When orthorhombic Al2Cu2NbTa (Amm2) is calculated with DFT-r2SCAN (remark: metallic, and in good metals electrons carry most of the heat), the bulk over shear modulus is 1.65, the longitudinal sound speed is 6.05 km/s, the transverse sound speed is 3.50 km/s, the mean sound speed is 3.89 km/s, the Debye temperature is 476 K and the minimum lattice thermal conductivity is 1.2 W/(m K).
When Ca2InGe2 (P4/mbm) is calculated with DFT-r2SCAN (remark: metallic, and in good metals electrons carry most of the heat), the bulk over shear modulus is 1.39, the longitudinal sound speed is 4.64 km/s, the transverse sound speed is 2.81 km/s, the mean sound speed is 3.10 km/s, the Debye temperature is 320 K and the minimum lattice thermal conductivity is 0.69 W/(m K).
We ran r2SCAN+rVV10 on tetragonal SnMgCu2Te4 (I-42m) and found that its bulk over shear modulus is 2.58, its longitudinal sound speed is 3.72 km/s, its transverse sound speed is 1.88 km/s, its mean sound speed is 2.11 km/s, its Debye temperature is 203 K and its minimum lattice thermal conductivity is 0.44 W/(m K).
We ran DFT-r2SCAN on Ba2Bi2O5 (P4/mmm) (remark: metallic, and in good metals electrons carry most of the heat) and found that its bulk over shear modulus is 2.54, its longitudinal sound speed is 4.07 km/s, its transverse sound speed is 2.07 km/s, its mean sound speed is 2.32 km/s, its Debye temperature is 263 K and its minimum lattice thermal conductivity is 0.66 W/(m K).
When cubic Tc7U4Si6 (Im-3m) is calculated with DFT-r2SCAN (remark: metallic, and in good metals electrons carry most of the heat), the bulk over shear modulus is 1.79, the longitudinal sound speed is 5.42 km/s, the transverse sound speed is 3.07 km/s, the mean sound speed is 3.41 km/s, the Debye temperature is 401 K and the minimum lattice thermal conductivity is 1.0 W/(m K).
When rhombohedral Hf2CBi2 (R-3m) is calculated with r2SCAN+rVV10 (remark: metallic, and in good metals electrons carry most of the heat), the bulk over shear modulus is 2.43, the longitudinal sound speed is 2.84 km/s, the transverse sound speed is 1.46 km/s, the mean sound speed is 1.64 km/s, the Debye temperature is 174 K and the minimum lattice thermal conductivity is 0.41 W/(m K).
We ran DFT-r2SCAN on orthorhombic Ga3In8Sr3 (Immm) (remark: metallic, and in good metals electrons carry most of the heat) and found that its bulk over shear modulus is 2.37, its longitudinal sound speed is 3.26 km/s, its transverse sound speed is 1.69 km/s, its mean sound speed is 1.89 km/s, its Debye temperature is 189 K and its minimum lattice thermal conductivity is 0.41 W/(m K).
We ran r2SCAN+U on monoclinic ReMnSr2O6 (P2_1/c) and found that its bulk over shear modulus is 2.43, its longitudinal sound speed is 5.64 km/s, its transverse sound speed is 2.91 km/s, its mean sound speed is 3.26 km/s, its Debye temperature is 415 K and its minimum lattice thermal conductivity is 1.2 W/(m K).
When Ba3Sb2 (P-3m1) is calculated with r2SCAN+rVV10, the bulk over shear modulus is 2.13, the longitudinal sound speed is 3.09 km/s, the transverse sound speed is 1.66 km/s, the mean sound speed is 1.85 km/s, the Debye temperature is 156 K and the minimum lattice thermal conductivity is 0.29 W/(m K).
We ran DFT-r2SCAN on cubic Al2MnTa3C (Fd-3m) (remark: metallic, and in good metals electrons carry most of the heat) and found that its bulk over shear modulus is 1.29, its longitudinal sound speed is 6.06 km/s, its transverse sound speed is 3.74 km/s, its mean sound speed is 4.13 km/s, its Debye temperature is 508 K and its minimum lattice thermal conductivity is 1.3 W/(m K).
We ran DFT-r2SCAN on tetragonal Pt3RhMg4 (I4/mmm) (remark: metallic, and in good metals electrons carry most of the heat) and found that its bulk over shear modulus is 2.34, its longitudinal sound speed is 4.42 km/s, its transverse sound speed is 2.31 km/s, its mean sound speed is 2.58 km/s, its Debye temperature is 311 K and its minimum lattice thermal conductivity is 0.82 W/(m K).
When tetragonal Al3Ni4V (P4/mmm) is calculated with DFT-r2SCAN (remark: metallic, and in good metals electrons carry most of the heat), the bulk over shear modulus is 2.32, the longitudinal sound speed is 6.67 km/s, the transverse sound speed is 3.49 km/s, the mean sound speed is 3.90 km/s, the Debye temperature is 509 K and the minimum lattice thermal conductivity is 1.5 W/(m K).
We ran DFT-r2SCAN on orthorhombic NiMgSi (Pnma) (remark: metallic, and in good metals electrons carry most of the heat) and found that its bulk over shear modulus is 1.93, its longitudinal sound speed is 6.74 km/s, its transverse sound speed is 3.73 km/s, its mean sound speed is 4.16 km/s, its Debye temperature is 513 K and its minimum lattice thermal conductivity is 1.4 W/(m K).
We ran DFT-r2SCAN on tetragonal Al4GaZn3La2 (P-4m2) (remark: metallic, and in good metals electrons carry most of the heat) and found that its bulk over shear modulus is 1.69, its longitudinal sound speed is 5.07 km/s, its transverse sound speed is 2.92 km/s, its mean sound speed is 3.24 km/s, its Debye temperature is 355 K and its minimum lattice thermal conductivity is 0.82 W/(m K).
We ran DFT-r2SCAN on hexagonal Rh6ZrGe3P (P-6m2) (remark: metallic, and in good metals electrons carry most of the heat) and found that its bulk over shear modulus is 2.56, its longitudinal sound speed is 5.81 km/s, its transverse sound speed is 2.94 km/s, its mean sound speed is 3.30 km/s, its Debye temperature is 401 K and its minimum lattice thermal conductivity is 1.1 W/(m K).
When tetragonal CrCuAsO6 (P4_2nm) is calculated with r2SCAN+U, the bulk over shear modulus is 2.54, the longitudinal sound speed is 7.81 km/s, the transverse sound speed is 3.96 km/s, the mean sound speed is 4.44 km/s, the Debye temperature is 627 K and the minimum lattice thermal conductivity is 2.0 W/(m K).
When skutterudite Co2Ge3Te3 (R-3) is calculated with DFT-r2SCAN, the bulk over shear modulus is 1.33, the longitudinal sound speed is 5.05 km/s, the transverse sound speed is 3.10 km/s, the mean sound speed is 3.42 km/s, the Debye temperature is 371 K and the minimum lattice thermal conductivity is 0.83 W/(m K).
When G-phase Co16Hf6Ge7 is calculated with DFT-r2SCAN (remark: metallic, and in good metals electrons carry most of the heat), the bulk over shear modulus is 1.74, the longitudinal sound speed is 5.48 km/s, the transverse sound speed is 3.13 km/s, the mean sound speed is 3.48 km/s, the Debye temperature is 439 K and the minimum lattice thermal conductivity is 1.2 W/(m K).
We ran DFT-r2SCAN on BeCdSn2P4 (I-4) and found that its bulk over shear modulus is 1.74, its longitudinal sound speed is 5.33 km/s, its transverse sound speed is 3.04 km/s, its mean sound speed is 3.38 km/s, its Debye temperature is 356 K and its minimum lattice thermal conductivity is 0.80 W/(m K).
When orthorhombic Y2LaSb3 (Immm) is calculated with r2SCAN+rVV10 (remark: metallic, and in good metals electrons carry most of the heat), the bulk over shear modulus is 1.67, the longitudinal sound speed is 4.31 km/s, the transverse sound speed is 2.49 km/s, the mean sound speed is 2.77 km/s, the Debye temperature is 261 K and the minimum lattice thermal conductivity is 0.52 W/(m K).
We ran DFT-r2SCAN on trigonal Al3Sr3Ge2SbO14 (P321) and found that its bulk over shear modulus is 2.12, its longitudinal sound speed is 6.23 km/s, its transverse sound speed is 3.35 km/s, its mean sound speed is 3.74 km/s, its Debye temperature is 472 K and its minimum lattice thermal conductivity is 1.3 W/(m K).
When orthorhombic Ga5ZnLa6 (Immm) is calculated with DFT-r2SCAN (remark: metallic, and in good metals electrons carry most of the heat), the bulk over shear modulus is 1.86, the longitudinal sound speed is 3.82 km/s, the transverse sound speed is 2.14 km/s, the mean sound speed is 2.38 km/s, the Debye temperature is 237 K and the minimum lattice thermal conductivity is 0.50 W/(m K).
We ran DFT-r2SCAN on tetragonal PdCoAs (P4/nmm) (remark: metallic, and in good metals electrons carry most of the heat) and found that its bulk over shear modulus is 3.31, its longitudinal sound speed is 5.03 km/s, its transverse sound speed is 2.34 km/s, its mean sound speed is 2.63 km/s, its Debye temperature is 327 K and its minimum lattice thermal conductivity is 0.94 W/(m K).
When monoclinic Bi3SbSe6 (P2_1/m) is calculated with r2SCAN+rVV10, the bulk over shear modulus is 2.95, the longitudinal sound speed is 2.54 km/s, the transverse sound speed is 1.23 km/s, the mean sound speed is 1.38 km/s, the Debye temperature is 134 K and the minimum lattice thermal conductivity is 0.29 W/(m K).